Calculated properties

- NaNdFeWO6 in P21, (001) surface: r2SCAN+U H$_{2}$O adsorption energy at a metal or metalloid cation site -1.09 eV, CO adsorption energy at a metal or metalloid cation site -0.44 eV, relative energy of adsorption ΔE$_{ad}$(CO) − ΔE$_{ad}$(H$_{2}$O) at a surface metal or metalloid ion 0.65 eV
- Ca$_{2}$HfO$_{4}$ in Pbam, orthorhombic, (010) face, on: cation: r²SCAN (remark: with the H2O split) H$_{2}$O adsorption energy at a metal or metalloid cation site -1.74 eV, relative energy of adsorption ΔE$_{ad}$(H$_{2}$O) − ΔE$_{ad}$(NH$_{3}$) at a surface metal or metalloid ion -0.75 eV
- GaNaO$_{4}$Ti in Pmmn, orthorhombic, (010) face: r2SCAN+U H$_{2}$O adsorption energy at a metal or metalloid cation site -1.06 eV, NH$_{3}$ adsorption energy at a metal or metalloid cation site -0.75 eV
- Ba$_{3}$O$_{4}$Zn in R$\bar{3}$c, rhombohedral, (0001) face: r²SCAN (remark: with the H2O split) H$_{2}$O adsorption energy at a metal or metalloid cation site -1.67 eV